DFT results

RbNa2CrO4 in I-42m by r2SCAN+U → in-plane (ab) electron effective mass 4.5 m_e, m_e*[001] 7.1 m_e
rhombohedral SrMn(SeO₄)₂ in R3̄, no. 148 by r2SCAN+U → in-plane (ab) electron effective mass 0.47 m_e, m_e*[001] 0.56 m_e